DFT results

At the TASK level, nitrogen at the oxygen position (N_{O}) in Li6CoO4 (P4_2/nmc, tetragonal) (1 of 16 replaced) shows a cell spin magnetic moment of 13 μB and a largest local magnetic moment (spin contribution) of 2.852 μB.
At the GGA-PBEsol level, a neutral missing yttrium atom (v_{Y}) in Ba2YAuO6 (Fm-3m, cubic) (supercell of 40 atoms) shows a cell spin magnetic moment of 3 μB and a largest local magnetic moment (spin contribution) of 0.300 μB.
According to WC, boron at the beryllium position (B_{Be}) (site 1 of 2) in MgBe2Te3 (Cc, monoclinic) (1 of 12 replaced) (remark: doubtful) has a cell spin magnetic moment of 0.141 μB and a largest local magnetic moment (spin contribution) of 0.014 μB.
According to GGA-PBEsol, Gd substituting for V in CaV2O5 (Pmmn) (1 in 8) (remark: doubtful) has a cell spin magnetic moment of 5.552 μB and a largest local magnetic moment (spin contribution) of 6.669 μB.